Au2ZnGeTe4 in No. 121 by vdW-DF2 → formation energy from the elements -0.1 eV/atom
GeSe2 in No. 21 by r2SCAN+D3(BJ) → volume per atom 26 Å3/atom
Y-Cu-Al compound YCuAl5 in No. 123 by SevenNet-l3i5 (machine-learned potential) → elastic constant C44 33.41 GPa, Voigt-Reuss-Hill Poisson ratio ν_VRH 0.331, polycrystalline longitudinal elastic wave velocity v_l 5.782 km s⁻¹, speed of sound (shear waves, polycrystal) 2.907 km s⁻¹, θ_D^el 369.9 K
rubidium lithium zinc sulfide (RbLiZnS2) in No. 15, (100)-plane biaxial strain: +3% by DFT (PBEsol) (remark: without LO-TO splitting) → maximum zone-center phonon frequency (no LO-TO splitting) 366 cm⁻¹